{"compound": "Ba2LaBiO6 (barium lanthanum bismuth oxide)", "space_group": "C2/m, No. 12", "method": "r2SCAN", "elastic modulus c46 [GPa]": -15.3}
{"compound": "Cs2BaTa6O3Br15", "space_group": "P-31c, No. 163", "method": "r2SCAN+rVV10", "DOS at EF [per eV per atom]": 0.40}
{"compound": "Y2MgNi2 intermetallic", "space_group": "Immm, No. 71", "method": "r2SCAN", "DOS at EF [per eV per atom]": 0.69}
{"compound": "PdV2Se2S4", "space_group": "C2/m, No. 12", "method": "r2SCAN+rVV10", "interband part of Im ε(ω) at a photon energy of 3 eV": 15, "interband part of Im ε(ω) at a photon energy of 5 eV": 7.8}
{"compound": "La4Pd12Sn", "space_group": "Im-3m", "method": "r2SCAN", "G-modulus [GPa]": 19.1, "E [GPa]": 54.3, "Poisson's ratio σ": 0.42, "D_calc [g/cm3]": 9.85, "incompressibility K [GPa]": 119, "universal elastic anisotropy (AU)": 0.10}
{"compound": "K3Li2AlF9", "space_group": "P-3m1", "method": "r2SCAN", "saturation magnetic polarisation Js [T]": 0.065, "Fermi-level spin polarization [%]": -100}
{"compound": "RhCu7 intermetallic", "space_group": "Fm-3m, No. 225", "method": "r2SCAN", "ε′(633 nm)": -15, "imaginary part of the dielectric function at 633 nm": 23}
{"compound": "Y3Co2B2N3", "space_group": "I4/mmm", "method": "r2SCAN", "interband part of Im ε(ω) at a photon energy of 3 eV": 8.4, "interband part of Im ε(ω) at a photon energy of 5 eV": 4.8}